Compound	Space group	Case	measured	Method	Remark	Result
TaZrTi2Si4	Pmmm	-	-	PBE+rVV10L	doubtful: it includes the strain energy of another functional's geometry	ΔEf -0.45 eV atom⁻¹
rhombohedral LiNaTa2O6 (lithium sodium tantalum oxide)	R3, rhombohedral	-	-	SevenNet-l3i5 (machine-learned potential)	without LO-TO splitting	highest Γ-point phonon frequency 904 cm⁻¹
orthorhombic WMoN2 (tungsten molybdenum nitride)	Pmm2, orthorhombic	-	-	MACE-MPA-0 (machine-learned potential)	-	bulk modulus B 439 GPa
tetragonal CaCoNiP2 (calcium cobalt nickel phosphide)	I-4m2, tetragonal	-	-	r²SCAN	-	net magnetic moment μ 0.31 Bohr magnetons per atom
tetragonal intermetallic Ta3NbIr4	I4/mmm, tetragonal	-	-	GGA-PBEsol	-	calculated bandgap energy 0.00 eV
rhombohedral Ge4Si3Sn	R3m, rhombohedral	-2.25% equibiaxial strain in (0001), other strain components zero	-	GGA-PBE	-	mean density of states in a window of roughly ±0.2 eV centred on EF 0.089 states/eV per atom; elastic strain energy 13.02 meV atom⁻¹; average in-plane normal stress (+ tensile, − compressive) -3.893 GPa
rock-salt GaN	Fm-3m	-	GaN (2H, P63mc): band gap = 3.39 eV (300 K)	revPBE	-	calculated Eg (direct) 2.293 eV
trigonal InGa3Te4 (indium gallium telluride)	P3m1, trigonal	-	-	DFT-LDA	-	c33 32.99 GPa; c44 9.25 GPa